Within ωB97M-V//r2SCAN+rVV10, the reaction OH* + OctSH → C8H17S* + H2O (OctSH = 1-octanethiol) on methyl-terminated amorphous SiO2 with residual OH (2.8 Si-CH3 and 1.4 OH per nm²), a model of SiOCH (A = 2.90 nm² per cell) (remark: r2SCAN+rVV10 missed its lab check on barriers; one patch of a glass that a learned potential made; the slab may have a lower form) is found to have an activation barrier from the adsorbed state of 1.67 eV and an apparent activation energy relative to the separated reactants of 0.75 eV.

The reaction pyridine → C5H4N* + H* (by C-H scission) on clean Cu(111) surface (A = 0.88 nm² per cell) was studied in optB88-vdW//r2SCAN+rVV10 (remark: r2SCAN+rVV10 missed its lab check on barriers), where its activation barrier from the adsorbed state equals 1.27 eV and its apparent activation energy relative to the separated reactants equals 0.43 eV.

The reaction N-H* + RuCp2 → N-Ru(C5H5)* + CpH (RuCp2 = bis(cyclopentadienyl)ruthenium) on amorphous Si3N4 with surface densities of 4.3 NH2 and 4.3 NH per nm² (A = 1.16 nm² per cell) was studied in HSE06-D3(BJ)//r2SCAN+rVV10 (remark: r2SCAN+rVV10 missed its lab check on barriers; its edge-sharing tetrahedra may be unusually reactive; one patch of a glass that a learned potential made; the slab has a lower form), where its activation barrier from the adsorbed state equals 2.75 eV and its apparent activation energy relative to the separated reactants equals 1.86 eV.

The reaction Si-H* + Ru(cymene)(chd) → Si-Ru(cymene)(chd·H)* (Ru(cymene)(chd) = (1,3-cyclohexadiene)(p-cymene)ruthenium) on Si(100)-(2×1), with one H on each dimer atom (1.18 nm² cell) was studied in optB88-vdW//r2SCAN+rVV10 (remark: r2SCAN+rVV10 missed its lab check on barriers; a lower path may exist; crowded by its periodic images; the saddle covers only part of the step), where its activation barrier from the adsorbed state equals 1.38 eV.

The reaction N-H* + Hf(MeCp)2Me(OMe) → N-Hf(MeCp)2(OMe)* + CH4 (Hf(MeCp)2Me(OMe) = methoxo(methyl)bis(methylcyclopentadienyl)hafnium) on AlN(0001) with 75% of the surface Al atoms bearing NH2 and 25% bearing NH3 (A = 1.00 nm² per cell) was studied in r2SCAN+rVV10 (remark: this method missed its lab check on barriers; an approximate top, which may be no true saddle; the polar slab has an unscreened field; the saddle may be that of another motion), where its activation barrier from the adsorbed state equals 2.15 eV and its apparent activation energy relative to the separated reactants equals 1.33 eV.

Within HSE06-D3(BJ)//r2SCAN+rVV10, the reaction GeH4(g) → GeH3* + H* (dissociative adsorption; GeH3 goes to the Ge atom and H to the Sn atom) at the two atoms of one dimer (bare Ge and bare Sn) on otherwise H-covered Ge(001)-2×1 (2.56 nm² cell) (remark: r2SCAN+rVV10 missed its lab check on barriers) is found to have an activation energy from the adsorbed state of 1.14 eV, a TS energy vs. separated reactants of 0.65 eV and a max(E_j − E_i) over all states i and later states j of the reaction path of 1.14 eV.

Within RPBE//r2SCAN+rVV10, the reaction Mo(C6H6)2 → Mo(C6H6)* + C6H6* on clean Co(0001) surface (A = 0.84 nm² per cell) (remark: r2SCAN+rVV10 missed its lab check on barriers; a higher saddle may lie on the way; crowded by its periodic images; the adsorbed molecule has a nearly broken bond; the saddle covers only part of the step) is found to have an activation barrier from the adsorbed state of 0.77 eV.

Within ωB97M-V//r2SCAN+rVV10, the reaction Si-H* + Ru(tmm)(CO)3 → Si-Ru(CO)3(tmm·H)* (Ru(tmm)(CO)3 = tricarbonyl(trimethylenemethane)ruthenium) on hydrogen-passivated Si0.5Ge0.5(100)-(2×1) surface with a single H on every dimer atom (A = 1.22 nm² per cell) (remark: r2SCAN+rVV10 missed its lab check on barriers; from a constrained structure, not a true saddle; one random arrangement of the alloy) is found to have an activation barrier from the adsorbed state of 1.99 eV and an apparent activation energy relative to the separated reactants of 1.47 eV.

Within HSE06-D3(BJ)//r2SCAN+rVV10, the reaction C5H7O2* + H2O → Hacac + OH* at a full inhibitor layer of acetylacetone (enol) (bound by Hacac + OH* → C5H7O2* + H2O; 2.0 per nm²) on amorphous TiO2 with 4.1 OH/nm² (A = 1.46 nm² per cell) (remark: r2SCAN+rVV10 missed its lab check on layers' densities and losses; one patch of a glass that a learned potential made) is found to have an activation barrier from the adsorbed state of 0.70 eV, an apparent activation energy relative to the separated reactants of 0.05 eV, an energy change of reaction from isolated reactants to adsorbed products of -0.03 eV, an overall reaction energy, separated reactants to separated products of 0.85 eV and a by-product desorption energy of 0.88 eV.

Within HSE06-D3(BJ)//r2SCAN+rVV10, the reaction O-H* + (O)2Hf(C5H5)(NMe2)* → (O)3Hf(C5H5)* + HNMe2 (later ligand exchange; following O-H* + HfCp(NMe2)3 → O-Hf(C5H5)(NMe2)2* + HNMe2 and then O-H* + O-Hf(C5H5)(NMe2)2* → (O)2Hf(C5H5)(NMe2)* + HNMe2; the grafted Hf is bonded to three O of the surface) on hydroxylated m-HfO2(-111) with 2.3 terminal and 2.3 bridging OH groups per nm² (A = 1.31 nm² per surface cell) (remark: r2SCAN+rVV10 missed its lab check on barriers) is found to have an activation energy E_a of 1.43 eV, a reverse barrier from the adsorbed products of 1.28 eV and a ΔE‡_overall, largest rise from any state to a subsequent one, desorption step included of 1.50 eV.

Within optB88-vdW//r2SCAN+rVV10, the reaction [C2H6N]* + RuCp2 → C5H5* + [C2H6N]Ru(C5H5) (RuCp2 = bis(cyclopentadienyl)ruthenium) at a full inhibitor layer of bis(dimethylamino)dimethylsilane (bound by SiMe2(NMe2)2 → SiC4H12N* + C2H6N*; 1.1 per nm²) on bare TiN(100) (1.78 nm² cell) (remark: not checked against measurements; a structure isn't fully relaxed; from a constrained structure, not a true saddle; its electronic state is in doubt) is found to have an activation barrier from the adsorbed state of 3.60 eV.

The reaction Ru(tmm)(CO)3 → C7H5O3Ru* + H* (by C-H scission; Ru(tmm)(CO)3 = tricarbonyl(trimethylenemethane)ruthenium) on bare Ir(111) (1.02 nm² cell) was studied in RPBE//r2SCAN+rVV10 (remark: r2SCAN+rVV10 missed its lab check on barriers; the adsorbed molecule has a nearly broken bond), where its activation barrier from the adsorbed state equals 0.82 eV.